rev-vdW-DF2 predicts that delta-Ni2Al3 (P-3m1) has an ω_max (no LO–TO splitting) of 387 cm-1, a zero-point vibrational energy of 0.045 eV atom⁻¹ and a lattice vibrational entropy at T = 298 K per mol of formula units of 120.1 J/(mol K).
rev-vdW-DF2 predicts that β-Si3N4 (P63/m) (remark: has imaginary modes) has an ω_max (no LO–TO splitting) of 1031 cm-1, a zero-point vibrational energy of 0.112 eV atom⁻¹ and a lattice vibrational entropy at T = 298 K per mol of formula units of 66.2 J/(mol K).
rev-vdW-DF2 predicts that molybdenum oxytrichloride (MoOCl3) (P21/c, No. 14) (remark: has imaginary modes; open d shells are described poorly without a U) has an ω_max (no LO–TO splitting) of 1010 cm-1, a zero-point vibrational energy of 0.044 eV atom⁻¹ and a lattice vibrational entropy at T = 298 K per mol of formula units of 162.1 J/(mol K).
rev-vdW-DF2 predicts that α-tungsten carbide has an ω_max (no LO–TO splitting) of 742 cm-1, a zero-point vibrational energy of 0.078 eV atom⁻¹ and a lattice vibrational entropy at T = 298 K per mol of formula units of 32.2 J/(mol K).
rev-vdW-DF2 gives PdO2 (P42/mnm) (remark: has imaginary modes; open d shells are described poorly without a U) an ω_max (no LO–TO splitting) of 686 cm-1, a zero-point vibrational energy of 0.064 eV atom⁻¹ and a lattice vibrational entropy at T = 298 K per mol of formula units of 77.0 J/(mol K).
rev-vdW-DF2 gives C49 hafnium disilicide an ω_max (no LO–TO splitting) of 432 cm-1, a zero-point vibrational energy of 0.044 eV atom⁻¹ and a lattice vibrational entropy at T = 298 K per mol of formula units of 77.1 J/(mol K).
rev-vdW-DF2 gives Ir2Si (Pnma, No. 62) an ω_max (no LO–TO splitting) of 392 cm-1, a zero-point vibrational energy of 0.036 eV atom⁻¹ and a lattice vibrational entropy at T = 298 K per mol of formula units of 94.9 J/(mol K).
rev-vdW-DF2 predicts that RuP3 (P-1, No. 2) has an ω_max (no LO–TO splitting) of 512 cm-1, a zero-point vibrational energy of 0.058 eV atom⁻¹ and a lattice vibrational entropy at T = 298 K per mol of formula units of 76.2 J/(mol K).
rev-vdW-DF2 gives Ir4Si5 (P21/m, No. 11) an ω_max (no LO–TO splitting) of 490 cm-1, a zero-point vibrational energy of 0.045 eV atom⁻¹ and a lattice vibrational entropy at T = 298 K per mol of formula units of 241.9 J/(mol K).
rev-vdW-DF2 gives niobium tetrachloride (NbCl4) (C2/m, No. 12) an ω_max (no LO–TO splitting) of 412 cm-1, a zero-point vibrational energy of 0.036 eV atom⁻¹ and a lattice vibrational entropy at T = 298 K per mol of formula units of 161.9 J/(mol K).
rev-vdW-DF2 predicts that CrB-type tantalum monoboride has an ω_max (no LO–TO splitting) of 657 cm-1, a zero-point vibrational energy of 0.068 eV atom⁻¹ and a lattice vibrational entropy at T = 298 K per mol of formula units of 38.0 J/(mol K).
rev-vdW-DF2 gives Pd (Fm-3m) an ω_max (no LO–TO splitting) of 222 cm-1, a zero-point vibrational energy of 0.027 eV atom⁻¹ and a lattice vibrational entropy at T = 298 K per mol of formula units of 36.2 J/(mol K).
rev-vdW-DF2 gives eta2-CuAl (C2/m) an ω_max (no LO–TO splitting) of 381 cm-1, a zero-point vibrational energy of 0.037 eV atom⁻¹ and a lattice vibrational entropy at T = 298 K per mol of formula units of 58.4 J/(mol K).
rev-vdW-DF2 gives zinc-blende CuCl (F-43m) (remark: has imaginary modes) an ω_max (no LO–TO splitting) of 250 cm-1, a zero-point vibrational energy of 0.025 eV atom⁻¹ and a lattice vibrational entropy at T = 298 K per mol of formula units of 88.9 J/(mol K).
rev-vdW-DF2 predicts that Ni5Al3 (Cmmm, No. 65) has an ω_max (no LO–TO splitting) of 401 cm-1, a zero-point vibrational energy of 0.042 eV atom⁻¹ and a lattice vibrational entropy at T = 298 K per mol of formula units of 206.6 J/(mol K).
rev-vdW-DF2 gives β-Nb2N (P-31m) an ω_max (no LO–TO splitting) of 592 cm-1, a zero-point vibrational energy of 0.059 eV atom⁻¹ and a lattice vibrational entropy at T = 298 K per mol of formula units of 62.9 J/(mol K).